* monoclinic HfO2 (P21/c), Lu on Hf's site next to Sn on Hf's site, in its lowest form at each charge: HSE06 hybrid DFT (remark: the supercell may bias an open shell's anisotropy; not checked against measurements) lowest principal value of the force dipole tensor at defect charge q = +1, Fermi level at the top of the valence band (positive when it dilates the crystal) 3.7 eV, middle eigenvalue of the elastic dipole tensor, charge state +1, EF at the valence band maximum (positive for lattice expansion) 14.2 eV, maximum principal elastic dipole, charge +1, EF − E_VBM = 0 (positive for expansion) 15.5 eV
* theta-Al2O3, Hf_{Al}-Si_{Al}, most stable geometry for each charge state: r2SCAN meta-GGA (remark: the supercell may bias an open shell's anisotropy; not checked against measurements) lowest principal value of the force dipole tensor at defect charge q = -1, Fermi level at the top of the valence band (positive when it dilates the crystal) 11.2 eV, middle eigenvalue of the elastic dipole tensor, charge state -1, EF at the valence band maximum (positive for lattice expansion) 16.1 eV, maximum principal elastic dipole, charge -1, EF − E_VBM = 0 (positive for expansion) 29.2 eV
* baddeleyite (ZrO2), Ca_{Zr}-V_{O}, most stable geometry for each charge state: DD-r2SCAN (remark: the supercell may bias an open shell's anisotropy; not checked against measurements) lowest principal value of the force dipole tensor at defect charge q = -1, Fermi level at the top of the valence band (positive when it dilates the crystal) 4.0 eV, middle eigenvalue of the elastic dipole tensor, charge state -1, EF at the valence band maximum (positive for lattice expansion) 5.7 eV, maximum principal elastic dipole, charge -1, EF − E_VBM = 0 (positive for expansion) 11.4 eV
* wurtzite AlN, Zn_{Al}-Zn_{Al}, most stable geometry for each charge state: r2SCAN meta-GGA (remark: not checked against measurements) lowest eigenvalue of the elastic dipole tensor in charge state 0 (positive for lattice expansion) 6.0 eV, second-largest principal component of the elastic dipole tensor for charge state 0 (positive if the defect expands the lattice) 7.2 eV, maximum eigenvalue of the elastic dipole tensor Pij for q = 0 (positive = expansive) 12.3 eV
* rhombohedral AlLaO3 (R-3c), Hf_{Al}-Sr_{La}, most stable geometry for each charge state: DD-r2SCAN (remark: rough, as the host's stress is far from linear; the supercell may bias an open shell's anisotropy; not checked against measurements) lowest principal value of the force dipole tensor at defect charge q = +1, Fermi level at the top of the valence band (positive when it dilates the crystal) 17.9 eV, middle eigenvalue of the elastic dipole tensor, charge state +1, EF at the valence band maximum (positive for lattice expansion) 22.1 eV, maximum principal elastic dipole, charge +1, EF − E_VBM = 0 (positive for expansion) 25.5 eV
* 4H-SiC, S_{C}-V_{Si}, most stable geometry for each charge state: DD-r2SCAN (remark: the spin is unsure; not checked against measurements) lowest eigenvalue of the elastic dipole tensor in charge state 0 (positive for lattice expansion) 9.6 eV, second-largest principal component of the elastic dipole tensor for charge state 0 (positive if the defect expands the lattice) 12.1 eV, maximum eigenvalue of the elastic dipole tensor Pij for q = 0 (positive = expansive) 12.1 eV
* orthorhombic Si2N2O (Cmc21), B_{Si}-C_{N}, most stable geometry for each charge state: DD-r2SCAN (remark: the pair may not be bound; not checked against measurements) lowest principal value of the force dipole tensor at defect charge q = -2, Fermi level at the top of the valence band (positive when it dilates the crystal) -1.3 eV, middle eigenvalue of the elastic dipole tensor, charge state -2, EF at the valence band maximum (positive for lattice expansion) 3.3 eV, maximum principal elastic dipole, charge -2, EF − E_VBM = 0 (positive for expansion) 4.6 eV
* ordered Hf0.5Zr0.5O2 (Pc), Sr_{Hf}-H_{i}, ordered alloy, lowest-energy configuration for each charge state: r2SCAN meta-GGA (remark: not checked against measurements) lowest principal value of the force dipole tensor at defect charge q = -1, Fermi level at the top of the valence band (positive when it dilates the crystal) 16.0 eV, middle eigenvalue of the elastic dipole tensor, charge state -1, EF at the valence band maximum (positive for lattice expansion) 21.8 eV, maximum principal elastic dipole, charge -1, EF − E_VBM = 0 (positive for expansion) 22.8 eV
* B4 ZnO, Ag_{Zn}-Na_{Zn}, most stable geometry for each charge state: HSE06 hybrid DFT (remark: not checked against measurements) lowest principal value of the force dipole tensor at defect charge q = -1, Fermi level at the top of the valence band (positive when it dilates the crystal) 7.8 eV, middle eigenvalue of the elastic dipole tensor, charge state -1, EF at the valence band maximum (positive for lattice expansion) 10.4 eV, maximum principal elastic dipole, charge -1, EF − E_VBM = 0 (positive for expansion) 12.1 eV
* MgO (Fm-3m), Ga on Mg's site next to Li on Mg's site, in its lowest form at each charge: HSEsol (remark: the supercell may bias an open shell's anisotropy; not checked against measurements) lowest principal value of the force dipole tensor at defect charge q = +1, Fermi level at the top of the valence band (positive when it dilates the crystal) -2.0 eV, middle eigenvalue of the elastic dipole tensor, charge state +1, EF at the valence band maximum (positive for lattice expansion) -1.5 eV, maximum principal elastic dipole, charge +1, EF − E_VBM = 0 (positive for expansion) 0.4 eV
* diamond cubic Si, B_{Si}-Pt_{Si}, most stable geometry for each charge state: DD-r2SCAN lowest eigenvalue of the elastic dipole tensor in charge state 0 (positive for lattice expansion) -15.0 eV, second-largest principal component of the elastic dipole tensor for charge state 0 (positive if the defect expands the lattice) -15.0 eV, maximum eigenvalue of the elastic dipole tensor Pij for q = 0 (positive = expansive) -7.5 eV
* cubic Y2O3, Zr_{Y}-V_{Y}, in the lowest-energy configuration along its migration path: r2SCAN meta-GGA (remark: a rival form or path lies close; not checked against measurements) lowest principal value of the force dipole tensor at defect charge q = -2, Fermi level at the top of the valence band (positive when it dilates the crystal) -2.3 eV, middle eigenvalue of the elastic dipole tensor, charge state -2, EF at the valence band maximum (positive for lattice expansion) 1.2 eV, maximum principal elastic dipole, charge -2, EF − E_VBM = 0 (positive for expansion) 9.7 eV